First-principles data

According to LDA, Al₆Sc₂Y (P6/mmm) has an average DOS within approximately ±0.2 eV of the Fermi level of 0.390 states/eV per atom.

According to r²SCAN, V2In (I4/mmm) (-1.5% uniaxial strain along [001]) has an average DOS within approximately ±0.2 eV of the Fermi level of 0.646 states/eV per atom, an average electron speed at the Fermi level of 3.734 10⁵ m/s, a polarization-averaged intraband plasma energy of 4.166 eV, a Drude plasma frequency for light polarized in the basal plane of 4.872 eV, a c-axis Drude plasma frequency of 2.145 eV and a direction-averaged resistivity scaling figure of merit (ρ_0λ) of 12.08 10⁻¹⁶ Ω m².

At the LDA level, AuHf₄GeN₂ (P-6m2) shows an average DOS within approximately ±0.2 eV of the Fermi level of 0.367 states/eV per atom.

At the HSE06 level, NiPdCaP₂ (I-4m2) shows an average DOS within approximately ±0.2 eV of the Fermi level of 0.312 states/eV per atom.

According to r2SCAN+D4, SrLa2AlO (P4/mmm) has an average DOS within approximately ±0.2 eV of the Fermi level of 0.415 states/eV per atom.

At the HSE06 level, CaPtAl3 (I4mm) shows an average DOS within approximately ±0.2 eV of the Fermi level of 0.351 states/eV per atom, an arithmetic mean of the Voigt and Reuss shear moduli of 37.07 GPa, a Young's modulus (Voigt–Reuss–Hill average) of 96.87 GPa, a C11 of 129.7 GPa, a C12 of 37.87 GPa and a C13 of 72.13 GPa.

According to r²SCAN, V₂ZrC (Cmcm) has an average DOS within approximately ±0.2 eV of the Fermi level of 0.689 states/eV per atom.

At the r²SCAN level, Ga₃La₂Ge (Pmm2) shows an average DOS within approximately ±0.2 eV of the Fermi level of 0.355 states/eV per atom, a polarization-averaged intraband plasma energy of 3.523 eV and a direction-averaged resistivity scaling figure of merit (ρ_0λ) of 22.10 10⁻¹⁶ Ω m².

At the OFR2 level, TiTaN (P-3m1) shows an average DOS within approximately ±0.2 eV of the Fermi level of 0.314 states/eV per atom.

According to LDA, V₂TiN (P4/nmm) has an average DOS within approximately ±0.2 eV of the Fermi level of 0.753 states/eV per atom.

According to HSE06, Pt₂Mo (Immm) (-0.8% biaxial strain in the (100) plane) has an average DOS within approximately ±0.2 eV of the Fermi level of 0.480 states/eV per atom, an average electron speed at the Fermi level of 6.491 10⁵ m/s, a ΔE vs. the undeformed cell of 3.500 meV per atom and a half-trace of the in-plane stress tensor (compression negative) of -4.910 GPa.

At the r2SCAN-L level, NiPdO₂ (R-3m) (-1% biaxial strain in the (0001) plane) shows an average DOS within approximately ±0.2 eV of the Fermi level of 0.597 states/eV per atom, an average electron speed at the Fermi level of 3.023 10⁵ m/s, a ΔE vs. the undeformed cell of 2.370 meV per atom and a half-trace of the in-plane stress tensor (compression negative) of -3.201 GPa.

According to r2SCAN+SOC, In₂Ga₃N₃Bi₂ (R3m) has an average DOS within approximately ±0.2 eV of the Fermi level of 0.228 states/eV per atom.

At the r²SCAN level, Cu₂Lu (Fd-3m) shows an average DOS within approximately ±0.2 eV of the Fermi level of 0.664 states/eV per atom, a polarization-averaged intraband plasma energy of 5.682 eV and a direction-averaged resistivity scaling figure of merit (ρ_0λ) of 8.224 10⁻¹⁶ Ω m².

At the PBEsol level, CoRh₂Mo₃ (P-6m2) shows an average DOS within approximately ±0.2 eV of the Fermi level of 0.953 states/eV per atom, a spin polarization around the Fermi energy of -9.36 %, an arithmetic mean of the Voigt and Reuss shear moduli of 103.3 GPa, a Young's modulus (Voigt–Reuss–Hill average) of 276.0 GPa, a C11 of 396.7 GPa and a C12 of 259.0 GPa.

At the PBEsol level, SiSn (Cm) (at 3 GPa) shows an average DOS within approximately ±0.2 eV of the Fermi level of 0.081 states/eV per atom.

At the PBEsol level, Sc₄N₃ (Pm-3m) shows an average DOS within approximately ±0.2 eV of the Fermi level of 0.483 states/eV per atom, an arithmetic mean of the Voigt and Reuss shear moduli of 131.9 GPa, a Young's modulus (Voigt–Reuss–Hill average) of 316.2 GPa, a C11 of 358.2 GPa, a C12 of 82.84 GPa and a C44 of 128.3 GPa.

According to HSE06, C49 ZrSi₂ (+3% uniaxial strain along [100]) has an average DOS within approximately ±0.2 eV of the Fermi level of 0.256 states/eV per atom, a ΔE vs. the undeformed cell of 9.312 meV per atom and a uniaxial stress σ (positive in tension) of 5.654 GPa.

At the BEEF-vdW level, In5Ge (Cmmm) shows an average DOS within approximately ±0.2 eV of the Fermi level of 0.503 states/eV per atom.

According to HSE06, Pt₄Si₃Ge (Pm) has an average DOS within approximately ±0.2 eV of the Fermi level of 0.213 states/eV per atom.

At the r2SCAN+rVV10 level, CMo2 (P-3m1) (+1.5% biaxial strain in the (10-10) plane, other dimensions held) shows an average DOS within approximately ±0.2 eV of the Fermi level of 0.489 states/eV per atom, an average electron speed at the Fermi level of 6.277 10⁵ m/s, a ΔE vs. the undeformed cell of 11.77 meV per atom and a half-trace of the in-plane stress tensor (compression negative) of 9.742 GPa.

According to TM, Si₄GeSn₃ (R3m) (+2% biaxial strain in the (0001) plane, other dimensions held) has an average DOS within approximately ±0.2 eV of the Fermi level of 0.158 states/eV per atom.

According to vdW-DF3-opt1, Pt2PdSi (Fmmm) has an average DOS within approximately ±0.2 eV of the Fermi level of 0.243 states/eV per atom.

According to revTPSS, Ru₂MoW₃ (Cmmm) has an average DOS within approximately ±0.2 eV of the Fermi level of 0.812 states/eV per atom.

According to HSE06, Cu₄CoNb (F-43m) has an average DOS within approximately ±0.2 eV of the Fermi level of 0.158 states/eV per atom, an arithmetic mean of the Voigt and Reuss shear moduli of 52.71 GPa, a Young's modulus (Voigt–Reuss–Hill average) of 144.0 GPa, a C11 of 293.8 GPa, a C12 of 121.2 GPa and a C44 of 37.46 GPa.

At the r²SCAN level, PtLiH (P4/mmm) shows an average DOS within approximately ±0.2 eV of the Fermi level of 0.138 states/eV per atom, a polarization-averaged intraband plasma energy of 6.365 eV, a Drude plasma frequency for light polarized in the basal plane of 6.783 eV, a c-axis Drude plasma frequency of 5.432 eV, a direction-averaged resistivity scaling figure of merit (ρ_0λ) of 13.61 10⁻¹⁶ Ω m² and an in-plane ρ_0 × λ (⊥ c) of 12.76 10⁻¹⁶ Ω m².

According to HISS+SOC, AlCu₄W (Cmmm) has an average DOS within approximately ±0.2 eV of the Fermi level of 0.340 states/eV per atom.

According to HSE06, PdCoO₂ (R-3m) (on the lattice of RhPdO2) has an average DOS within approximately ±0.2 eV of the Fermi level of 0.097 states/eV per atom.

As measured, Tb2O2S (P-3m1) has an ordered moment of 8.36 μB (for Tb, 1.5 K). According to HSE06, Tb₂O₂S (P-3m1) has an average DOS within approximately ±0.2 eV of the Fermi level of 1.052 states/eV per atom, a spin polarization around the Fermi energy of -100 % and a largest local spin magnetic moment μ_spin of 5.922 μ_B.

At the TASK level, Cu₃Ta₄ (P6/mmm) shows an average DOS within approximately ±0.2 eV of the Fermi level of 0.664 states/eV per atom.

At the PBEsol level, Co₂LiSi (Fm-3m) shows an average DOS within approximately ±0.2 eV of the Fermi level of 0.599 states/eV per atom and an average electron speed at the Fermi level of 3.749 10⁵ m/s.

At the r²SCAN level, Mn₃CrHf₂ (R-3m) (remark: doubtful) shows an average DOS within approximately ±0.2 eV of the Fermi level of 0.618 states/eV per atom, a spin polarization around the Fermi energy of 2.06 % and a largest local spin magnetic moment μ_spin of 2.749 μ_B.